Q: What does rev-vdW-DF2 give for Ta substituting for one Rh atom in the first layer of the Rh(110) surface (remark: this method missed its lab check on pure metals)?
A: The substitution energy of Ta for Rh relative to bulk Ta and bulk Rh is -1.72 eV and the segregation energy E_seg with respect to the same type of site at a depth of 5.2 Å (negative if this site is favoured) is 0.39 eV.